DFT results

We ran r²SCAN on a neutral Mg vacancy in Mg14CdZnO16 in P4/mmm (site 4l at 0.26 0 0, Mg-rich) and found that its formation energy before geometry optimization is 8.96 eV. We ran r²SCAN on the (001) surface of CaYPt4Si4 in P4mm (ending in half a plane of Ca over Pt and, on the other side, ending in half a plane of Ca over Si) and found that its average surface energy of the two slab faces is 1.43 J m⁻² and its directionally averaged mean tensile surface stress f is 0.0 N/m. When B(Si)–P(Ge) in zinc-blende SiGe (atomically ordered alloy) is calculated with r²SCAN (remark: B_Si–P_Ge(0) can rearrange into a lower defect; B_Si(-1) can rearrange into a lower defect), the association energy for (B(Si)-P(Ge))[0] formed from B(Si)[−] + P(Ge)[+] (positive = bound) is 0.32 eV. When a random alloy of Pt0.267Mg0.733S in Fm-3m is calculated with HSE (remark: The cell didn't keep the structure that is given, since its atoms lie 0.33 Å (rms) from their sites, so its values are those of a distorted form), the theoretical bandgap is 1.92 eV.